Computed values

According to HSE06 hybrid DFT, Ag incorporated on the Si site in a-Si40N40O20 (remark: this method missed its lab check in oxides; a learned potential made the glass; only 3 of 6 sites gave a value) has a standard deviation of the vertical -1 → -2 trap level above the valence band edge, taken over sites of 1.06 eV and a standard deviation of the vertical -2 → -1 trap level above the valence band edge, taken over sites of 0.39 eV.